Calculated properties

- an O vacancy near the interface of monoclinic HfO2(001) on amorphous SiO2, 0.2 Å into the monoclinic HfO2 from interface 1: HISS (remark: one site in one model; the defect moves or rebonds away from this site; the same calculation in HSE06 missed its lab check) (+2/0) charge transition level above the VBM of monoclinic HfO2 5.19 eV